Computed values

Crystal & System & Functional & Shift of the vacuum level by the adsorbate (relative to the adsorbate-free surface) [eV] \\
\hline
pristine monoclinic HfO$_2$($\bar{1}$11) & intact adsorbed Si(OEt)4, adsorption density 0.76 nm⁻² & r²SCAN on r²SCAN+rVV10 geometries & -1.12 \\